Calculations on the (010) anosovite-type tantalum(V) nitride surface (10.2 Å thick film) with HSE06@PBE yield an electron affinity (EA) of 4.3 eV. Calculations on the (010) WSiC2 surface in Pmn21 (13.3 Å thick film) with PBEsol yield a computed band gap of 0.0 eV. Calculations on GeSi3C3Sn in Cm with PET-OMAD-S (machine-learned potential) yield an enthalpy of formation of 0.3 eV per atom. With r2SCAN, we obtain for V_P^× in InGaP2 in R-3m (simulation box of 28 atoms) a mean radial displacement of the defect's first coordination shell (positive outward) of 0.198 Å and a maximum displacement of a host atom from its unrelaxed position of 0.250 Å. Calculations on TiSSe in P63mc with PBE+D3(BJ) yield an enthalpy of formation of -1.1 eV per atom. Calculations on V_C^× (site 4 of 6) in SnSi5C6 in P3m1 (simulation box of 48 atoms) with PBEsol yield a mean radial displacement of the defect's first coordination shell (positive outward) of 0.007 Å and a maximum displacement of a host atom from its unrelaxed position of 0.147 Å. Calculations on PbMg2S3O12 in P63/m with PBE yield an average volume per atom of 14 Å³/atom. With PBEsol, we obtain for the (10-10) KSnAs surface in P63mc (3.6 Å thick film) a surface energy σ of 0.4 J m-2. Calculations on MgSn3O4 in Cm with PBE+D3 (remark: doubtful: it includes the strain energy of another functional's geometry) yield an enthalpy of formation of -1.5 eV per atom. With PBE, we obtain for a (111) thin film of nickel disilicide (NiSi2) (around 9 angstroms thick, outermost silicon swapped out for platinum) a density of electronic states g(E) within roughly 0.2 eV on either side of the Fermi level of 0.440 states/eV per atom. With r2SCAN+D4, we obtain for In2SeS in R3m a computed band gap of 1.0 eV. With PW91, we obtain for Al2GaP2As in P3m1 a computed min. direct gap of 1.714 eV. Calculations on the (110) delta-titanium nitride surface (4.5 Å thick film) with PBE yield a ⟨dNN⟩ of 2.060 Å, a film thickness (nucleus to nucleus) of 2.953 Å and a minimum distance between any two atoms of 2.013 Å. With r2SCAN, we obtain for the (010) orthorhombic silver indium sulfide surface (8.2 Å thick film) a surface energy σ of 0.4 J m-2. With optB86b-vdW, we obtain for AuCuSn2 in P-3m1 a computed band gap of 0.0 eV. With PBEsol+D3(BJ), we obtain for the (001) SrCaGe surface in Pnma (13.8 Å thick film) an electron affinity (EA) of 1.3 eV. With PBEsol, we obtain for the (11-20) Ga3P2As surface in P3m1 (7.8 Å thick film) an electron affinity (EA) of 4.2 eV. Calculations on SnSi2Ge3 in I-4m2 (+1% biaxial strain in the (001) plane) with PBEsol yield a cell parameter a of 4.085 Å and a unit-cell edge length c of 17.11 Å. Calculations on Cs4Ba5Na3 in Amm2 with MACE-MPA-0 (machine-learned potential) yield a Hill shear modulus of 1.98 GPa, an aggregate Young's modulus Y (VRH) of 5.28 GPa, an ω_max(Γ) of the simulation cell of 87.57 1/cm and a mixing enthalpy with respect to P63/mmc CsBa2 and P63/mmc CsNa2 of 19.29 meV atom⁻¹. With r2SCAN+D3(BJ), we obtain for NbSnS3Se in Cm a density of electronic states g(E) within roughly 0.4 eV on either side of the Fermi level of 0.236 states/eV per atom. With GFN1-xTB (tight binding), we obtain for In6AlGaP8 in Pm an incompressibility of 69 GPa. With PBEsol, we obtain for orthorhombic calcium chloride in Pnnm an enthalpy of formation of -2.4 eV per atom. When CaCl2 (Pnnm) is measured, the formation enthalpy is -795.8 kJ/mol. With LDA, we obtain for the (010) SnSiO4 surface in Cmmm (9.8 Å thick film) an electron affinity (EA) of 6.2 eV. Calculations on the (11-20) Zr2CN surface in R-3m (8.2 Å thick film) with PET-OMAD-S (machine-learned potential) yield a surface energy σ of 3.2 J m-2.